DFT results

[DFT (PBEsol)] ScGeSbTe4 (F222, orthorhombic), ordered, space group I-4m2: energy relative to the F222 order = 36.14 meV/atom